r2SCAN+rVV10 predicts that PdSeS (space group P2₁2₁2₁, #19) has a density of 5.85 g/cc, an energy relative to competing phases of 14 meV/atom and a cohesive energy (E_coh) of 3.71 eV atom⁻¹.
RPA, on RPBE's structures gives the BaNiGe(001) surface (space group Pnma, #62) a H adsorption energy (RPA) of -0.26 eV, a CO adsorption energy (RPA) of -0.24 eV and a RPA adsorption energy of H relative to that of CO of -0.02 eV.
r2SCANh predicts that ordered PbZr₀.₅Ti₀.₅O₃ (space group I4mm, #107) has a net magnetic moment μ of 0.00 μB/atom.
r2SCAN predicts that LiCaAs (space group Pnma, #62) has a density of 3.30 g/cc, an energy relative to competing phases of -81 meV/atom and a cohesive energy (E_coh) of 3.41 eV atom⁻¹.
r2SCAN gives Ho₄Tl₅ (space group P6₃/mcm, #193) a volume per atom of 26.7 Å³/atom.
r2SCAN predicts that half-Heusler HfIrSb (space group F-43m) has a calculated band gap of 1.32 eV.
r2SCAN gives the ScCo₃Si₂(303̄1) surface (space group P6/mmm, #191) (without spin polarization) an E_vac − EF of 4.32 eV.
r2SCAN gives CoIr (space group P6̄m2, #187) a volume per atom of 12.9 Å³/atom.